Computed values

1. Cu [Fm-3m], cleavage through a sheet of interstitial O in the (111) plane, 4.52 O per nm² or 1 per 4 primitive cells of the plane, neutral cell, cut between atomic planes 2.06 Å apart: r²SCAN+rVV10 on r²SCAN geometries (remark: not checked against measurements) change in the work of rigid separation from the pure host value, per oxygen atom -1.40 eV, maximum traction under rigid separation (estimated at the r2SCAN peak-traction opening) 17.5 GPa, relative change in peak traction compared with the pure crystal, estimated at the r2SCAN peak opening -27.2 %